Computed values

sodium thorium phosphide (Na2ThP2) [P-3m1] by HSEsol => calculated Eg^dir 2.179 eV, isotropic shear modulus μ (Hill approximation) 33.72 GPa, VRH-averaged elastic modulus E 83.08 GPa, elastic modulus C11 117.2 GPa, elastic modulus C12 34.88 GPa, elastic modulus C13 29.63 GPa
P3Se2S2 [C2/m] by SCAN+rVV10 => density of states N(E) averaged over approximately EF ± 0.2 eV 0.362 states/eV per atom
lanthanum iron silicide (LaFeSi3) [I4mm], under uniaxial strain of -4.5% in the [110] direction by vdW-DF => calculated band gap 0.00 eV
potassium lithium zinc telluride (KLiZnTe2) [I-4m2] by PBEsol (remark: doubtful) => orientationally averaged effective hole mass (harmonic average) 0.632 mₑ
magnesium tin oxide (MgSn5O6) [P4mm], P = 4.5 GPa by HSE06@PBE => calculated band gap 0.46 eV
TaPtS2Se2 [Pm] by rev-vdW-DF2 => calculated band gap 0.00 eV
Bi8Te3 [R-3m] by r²SCAN+D3(BJ) => formation enthalpy -0.12 eV per atom
nickel tungsten selenide (NiWSe4) [P2/c], under uniaxial strain of +1.5% in the [100] direction by HSE06 => calculated band gap 0.00 eV
Cs4Se2TeS3 [Cc], P1 order with 62% unlike pairs by HSE06 => mean atomic volume 39.3 Å3/atom
magnesium lanthanum tantalum oxide (Mg2LaTaO6) [R3] by MACE-MPA-0 (machine-learned potential) => mean atomic volume 12.5 Å3/atom
PtCu5 [P2/m] by r2SCAN => density of states N(E) averaged over approximately EF ± 0.2 eV 0.301 states/eV per atom, isotropic shear modulus μ (Hill approximation) 61.45 GPa, VRH-averaged elastic modulus E 165.5 GPa, Poisson's ratio (Hill) 0.346, polycrystalline longitudinal elastic wave velocity vl 4.747 km/s, vt (polycrystal) 2.302 km/s
zirconium sulfide (ZrS) [P4/nmm], under uniaxial strain of +1% in the [100] direction by LAK => calculated band gap 0.00 eV; vs observed: unstrained ZrS (NaCl type, Fm-3m): band gap = 0 eV (a metal, no gap)